Computed values

Formula; Symmetry; Case; Method; Remark; Result
CH3C(O)CHCCH2* → CH3C(O)CHCCH* + H* on Mo(321); -; -; harmonic transition-state theory on optB88-vdW//rev-vdW-DF2; the same calculation in rev-vdW-DF2 missed its lab check on barriers; "log10 of the forward rate constant in s⁻¹ (200 °C) 9.3; log10 of the forward rate constant in s⁻¹ (300 °C) 10.0; log10 of the forward rate constant in s⁻¹ (400 °C) 10.5; log10 of the backward rate constant in s⁻¹ (300 °C, per site at unit coverages) 1.0; log10 of the reaction probability per collision from the gas (300 °C) 0.0"
4H-SiC(11-20) with H on all other sites; -; "reaction CH3* → CH2* + H* (decomposition of an adsorbed fragment; the group's H moves to a surface C atom that is bonded to its site) at two bonded surface atoms (Si-CH3 and bare C), 1.07 nm² surface cell"; RPBE//r2SCAN+rVV10; r2SCAN+rVV10 missed its lab check on barriers; "activation barrier 1.86 eV; reverse barrier 1.75 eV"
HfO2/SiO2 on Si(001); -; "O atom (bonded to 2 Si at 1.62 Å with an angle of 147°; 3.3 Å from the defect's centre; 2.5 Å into the amorphous SiO2 from the Si/SiO2 interface at the channel's upper face) at a Si dangling bond (backed by two Si and one O) with added OH (charge 0; 0.2 Å into the amorphous SiO2 from the Si/SiO2 interface at the channel's upper face) in a stack"; PBEsol ΔSCF on HSE06 geometries; "atoms' shifts narrowly missed their lab check; one small model of the interface"; "core-level O 1s binding-energy shift (relative to the same atom without the defect) 0.15 eV; initial-state part of the O 1s shift (relative to the same atom without the defect) 0.20 eV; final-state (screening) part of the O 1s shift (relative to the same atom without the defect) -0.05 eV"
hydroxyl-covered (0001) face of alpha-Al2O3 bearing 15.3 bridged OH groups per square nanometre; -; "surface O atom (bonded to 2 Al, and to Si of the adsorbate; accepting an H bond from O; 0.2 Å above the adsorbate-free surface's top heavy atom) beside the adsorbed product of the step O-H* + Si(nPr)Cl3 → O-Si(nPr)Cl2* + HCl, surface concentration Γ = 0.73 nm⁻²"; r2SCAN on r2SCAN+rVV10 geometries; the product may have lower forms; "Bader charge of O (ground state) -1.62 e; Bader charge of O (with the core hole, counting its charge) -0.93 e"
the gas-phase dissociative ionization e⁻ + CF3CH=CHF → CF3CHCH + F⁺ + 2 e⁻; -; parent molecule: (E)-1,3,3,3-tetrafluoropropene; ωB97M-V//ωB97X-D3(BJ); -; thermochemical threshold energy at 0 K 22.81 eV
monoclinic ZrO2; -; zinc dopant on a zirconium site; DD-RSH-CAM; this charge state isn't settled; "distance from the Zn atom to its nearest neighbour, O (charge +2) 1.97 Å; displacement of the Zn atom from the lattice site (charge +2) 0.82 Å; distance from the Zn atom to its nearest neighbour, O (charge +1) 1.99 Å; displacement of the Zn atom from the lattice site (charge +1) 0.56 Å; distance from the Zn atom to its nearest neighbour, O (charge 0) 2.00 Å; displacement of the Zn atom from the lattice site (charge 0) 0.31 Å"
TiSi2; Cmcm; titanium antisite on the silicon site, Si site, Wyckoff 4c, nearest neighbor Si, d_NN = 2.51 Å; PBEsol + defect scattering theory; not checked against measurements; residual resistivity in the dilute limit (averaged over directions) 72.5 μΩ cm per at.%
parallel-oriented BN bilayer during a lateral shift of its top layer from Ab Bc to Ab Ca stacking; -; P = 2 GPa along the layer normal, ABC notation starting at the bottom, uppercase for anion sites; HSE06-D3(BJ) on r2SCAN+rVV10 geometries; not checked against measurements; "change in the electrostatic potential step (vacuum above minus below) -321.8 mV; switchable 2D polarization (half the magnitude of the change in the vertical dipole per area) 1.425 pC/m"
dissociation of C2F3I⁻ into CF2CI⁻ and F in the gas phase; -; parent molecule: trifluoroiodoethylene; ωB97M-V//ωB97X-D3(BJ); not checked against measurements; dissociation energy at 0 K 3.30 eV
the gas-phase oxidative addition CoCp(CO) + HI → CoHCpI(CO); -; -; collision-limit rate theory on PBE0-D3(BJ)//ωB97X-D3(BJ); "the same calculation in ωB97M-V missed its lab check on rates; no saddle was found, and the real rate may be far lower; needs a change of spin, so may be far slower; may be far slower at low pressure"; "log10 of an upper bound on the rate constant in cm³ molecule⁻¹ s⁻¹ (100 °C, singlet path, high-pressure limit) -9.6; log10 of an upper bound on the rate constant in cm³ molecule⁻¹ s⁻¹ (200 °C, singlet path, high-pressure limit) -9.5; log10 of an upper bound on the rate constant in cm³ molecule⁻¹ s⁻¹ (300 °C, singlet path, high-pressure limit) -9.5; log10 of an upper bound on the rate constant in cm³ molecule⁻¹ s⁻¹ (400 °C, singlet path, high-pressure limit) -9.5"
2H-MoSe2; P63/mmc; N on Se's site; HSE06 hybrid DFT; "may be too deep; not checked against measurements"; "transition level above valence band (0/-1) 0.47 eV; transition level below conduction band (0/-1) 0.94 eV"
rutile TiO2; -; gallium dopant on a titanium site, charge +1, spin 1, about Cs symmetry, nucleus: O with 3 Ti at 1.92 to 2.02 Å, 2.75 Å from the atom with the most spin, mean of 4 alike; HSE06 hybrid DFT; -; "isotropic ¹⁷O hyperfine coupling a -1.68 MHz; axial ¹⁷O hyperfine coupling b (A∥ = a + 2b) -1.87 MHz; quadrupole coupling eQVzz/h of ¹⁷O 1.69 MHz; field-gradient asymmetry η 0.75; net spin on the atom (in its Voronoi cell) 0.019 electrons; net s spin on the atom (in its PAW sphere) 0.001 electrons"